1. elementary step NH3* + I* → NH2* + HI* on Mo(321): rev-vdW-DF2 (remark: not checked against measurements) reaction energy with each species adsorbed separately 1.17 eV